{"formula": "monolayer H-MoTe2 on a polar monolayer of CuGaP2Se6", "case": "√3×√3 on 1×1 cells, rotated by 30°, the polar layer strained to fit, the polar layer's dipole away from H-MoTe2, which lies on its side without the Cu", "xc": "HSE06 on r2SCAN+rVV10 geometries", "remark": "not checked against measurements; the polarity is only the starting one, as the polar layer doesn't keep both", "valence band offset (H-MoTe2's edge minus the polar layer's) [eV]": 0.326, "valence band edge of H-MoTe2 relative to the vacuum below the polar layer [eV]": -5.179, "conduction band offset (H-MoTe2's edge minus the polar layer's) [eV]": 0.261, "conduction band edge of H-MoTe2 relative to the vacuum below the polar layer [eV]": -3.637}
{"formula": "monolayer GaSe-type InTe on a polar monolayer of α-In2Se3-type Ga2Se3", "case": "√3×√3 on 2×2 cells, rotated by 30°, the polar layer strained to fit, the polar layer's dipole towards GaSe-type InTe, which lies on its fourfold side", "xc": "HSE06 on r2SCAN+rVV10 geometries", "remark": "not checked against measurements", "valence band offset (GaSe-type InTe's edge minus the polar layer's) [eV]": -0.645, "valence band edge of GaSe-type InTe relative to the vacuum below the polar layer [eV]": -7.143, "conduction band offset (GaSe-type InTe's edge minus the polar layer's) [eV]": -0.298, "conduction band edge of GaSe-type InTe relative to the vacuum below the polar layer [eV]": -4.968}